Simulation summary

crystal; symmetry; theory; result
Sr5Rh2Bi; I4/mcm; r²SCAN; "interband contribution to ε_2 at 0.5 eV 21; interband contribution to ε_2 at 0.75 eV 22; interband contribution to ε_2 at 1 eV 23; interband contribution to ε_2 at 1.25 eV 14; interband contribution to ε_2 at 1.5 eV 11; interband contribution to ε_2 at 2 eV 12"
AuLa4C; C2/c; r²SCAN; "interband contribution to ε_2 at 0.5 eV 72; interband contribution to ε_2 at 0.75 eV 52; interband contribution to ε_2 at 1 eV 36; interband contribution to ε_2 at 1.25 eV 27; interband contribution to ε_2 at 1.5 eV 20; interband contribution to ε_2 at 2 eV 15"
Ir2Rh; Immm; r²SCAN; "interband contribution to ε_2 at 0.5 eV 225; interband contribution to ε_2 at 0.75 eV 83; interband contribution to ε_2 at 1 eV 56; interband contribution to ε_2 at 1.25 eV 47; interband contribution to ε_2 at 1.5 eV 43; interband contribution to ε_2 at 2 eV 38"
Cu2Mg3Ca4; C2/m; r²SCAN; "interband contribution to ε_2 at 3 eV 3.7; interband contribution to ε_2 at 5 eV 3.1"
CaBe2Ge2-type Ir2NdSi2; -; r²SCAN; "interband contribution to ε_2 at 0.5 eV 40; interband contribution to ε_2 at 0.75 eV 33; interband contribution to ε_2 at 1 eV 34; interband contribution to ε_2 at 1.25 eV 26; interband contribution to ε_2 at 1.5 eV 19; interband contribution to ε_2 at 2 eV 14"
Au2MgGe; P21/m; r²SCAN; "interband contribution to ε_2 at 3 eV 11; interband contribution to ε_2 at 5 eV 4.1"
AlV4GeC2; P-6m2; r²SCAN; "interband contribution to ε_2 at 0.5 eV 57; interband contribution to ε_2 at 0.75 eV 40; interband contribution to ε_2 at 1 eV 25; interband contribution to ε_2 at 1.25 eV 29; interband contribution to ε_2 at 1.5 eV 19; interband contribution to ε_2 at 2 eV 16"
Pt2FeCr; I-4m2; r²SCAN; "interband contribution to ε_2 at 3 eV 20; interband contribution to ε_2 at 5 eV 7.2"
ZrYAs2; P4/mmm; r²SCAN; "interband contribution to ε_2 at 0.5 eV 8.0; interband contribution to ε_2 at 0.75 eV 5.6; interband contribution to ε_2 at 1 eV 6.8; interband contribution to ε_2 at 1.25 eV 8.0; interband contribution to ε_2 at 1.5 eV 8.5; interband contribution to ε_2 at 2 eV 8.1"
Ni8Zr3Sc; R3m; r²SCAN; "interband contribution to ε_2 at 3 eV 17; interband contribution to ε_2 at 5 eV 7.5"
Pd2RuSe2; Ibam; r²SCAN; "interband contribution to ε_2 at 0.5 eV 57; interband contribution to ε_2 at 0.75 eV 38; interband contribution to ε_2 at 1 eV 30; interband contribution to ε_2 at 1.25 eV 25; interband contribution to ε_2 at 1.5 eV 23; interband contribution to ε_2 at 2 eV 22"
Zr2Hf2N3; C2/m; r²SCAN; "interband contribution to ε_2 at 3 eV 11; interband contribution to ε_2 at 5 eV 4.6"
RhMnZr2; P4/mmm; r²SCAN; "interband contribution to ε_2 at 3 eV 12; interband contribution to ε_2 at 5 eV 11"
Mg10CaLi2; Fmmm; r²SCAN; "interband contribution to ε_2 at 0.5 eV 136; interband contribution to ε_2 at 0.75 eV 62; interband contribution to ε_2 at 1 eV 34; interband contribution to ε_2 at 1.25 eV 28; interband contribution to ε_2 at 1.5 eV 21; interband contribution to ε_2 at 2 eV 12"
NpOs2; Fd-3m; r²SCAN; "interband contribution to ε_2 at 3 eV 22; interband contribution to ε_2 at 5 eV 12"
Rh2Sc; Fd-3m; r²SCAN; "interband contribution to ε_2 at 0.5 eV 85; interband contribution to ε_2 at 0.75 eV 75; interband contribution to ε_2 at 1 eV 63; interband contribution to ε_2 at 1.25 eV 47; interband contribution to ε_2 at 1.5 eV 49; interband contribution to ε_2 at 2 eV 37"
ZnPd12La4; Im-3m; r²SCAN; "interband contribution to ε_2 at 3 eV 17; interband contribution to ε_2 at 5 eV 9.8"
Rh3Ca2Ge; R-3m; r²SCAN; "interband contribution to ε_2 at 3 eV 8.1; interband contribution to ε_2 at 5 eV 8.4"
Co6Mn2C; Fm-3m; r²SCAN; "interband contribution to ε_2 at 0.5 eV 71; interband contribution to ε_2 at 0.75 eV 46; interband contribution to ε_2 at 1 eV 29; interband contribution to ε_2 at 1.25 eV 23; interband contribution to ε_2 at 1.5 eV 23; interband contribution to ε_2 at 2 eV 21"
InCuNb; I4mm; r²SCAN; "interband contribution to ε_2 at 0.5 eV 28; interband contribution to ε_2 at 0.75 eV 36; interband contribution to ε_2 at 1 eV 31; interband contribution to ε_2 at 1.25 eV 26; interband contribution to ε_2 at 1.5 eV 21; interband contribution to ε_2 at 2 eV 18"
SnPd5Zr; P4/mmm; r²SCAN; "interband contribution to ε_2 at 0.5 eV 5.5; interband contribution to ε_2 at 0.75 eV 22; interband contribution to ε_2 at 1 eV 27; interband contribution to ε_2 at 1.25 eV 29; interband contribution to ε_2 at 1.5 eV 34; interband contribution to ε_2 at 2 eV 39"
NbTi3C; C2/m; r²SCAN; "interband contribution to ε_2 at 0.5 eV 92; interband contribution to ε_2 at 0.75 eV 56; interband contribution to ε_2 at 1 eV 41; interband contribution to ε_2 at 1.25 eV 31; interband contribution to ε_2 at 1.5 eV 26; interband contribution to ε_2 at 2 eV 22"
CrGaAl; P42/mmc; r²SCAN; "interband contribution to ε_2 at 0.5 eV 19; interband contribution to ε_2 at 0.75 eV 7.8; interband contribution to ε_2 at 1 eV 5.2; interband contribution to ε_2 at 1.25 eV 6.5; interband contribution to ε_2 at 1.5 eV 8.2; interband contribution to ε_2 at 2 eV 14"
Zn11CuHf; C2/m; r²SCAN; "interband contribution to ε_2 at 3 eV 24; interband contribution to ε_2 at 5 eV 5.8"